Computed values

- amorphous InGaZnO4 of low density (4.75 g/cm³), O atom (bonded to 1 Ga and 2 Zn; 3.58 Å from the defect) at an O vacancy holding one H (charge -1; as H on metal; the missing O was bonded to 2 In and 1 Ga; nearest metals Ga at 1.7 Å, In at 2.6 Å, Ga at 3.2 Å, Zn at 3.3 Å and In at 3.5 Å): LAK on r2SCAN geometries (remark: such values missed their lab check; a learned potential made the glass; it may ionize in a larger cell; metals trap two of the electrons, and in HSE06 such forms are almost never as stable as charge +1) NQCC C_Q for ¹⁷O 3.62 MHz
- Ar + Pb system (two neutral atoms in free space), lowest-energy state found, zero impact parameter, as a function of c.m. collision energy: scalar-relativistic ωB97M-V (remark: not checked against measurements; lacks spin-orbit coupling, which matters here) distance of closest approach at 1 eV 2.389 Å, distance of closest approach at 3 eV 2.114 Å, distance of closest approach at 10 eV 1.789 Å, distance of closest approach at 30 eV 1.486 Å, distance of closest approach at 100 eV 1.157 Å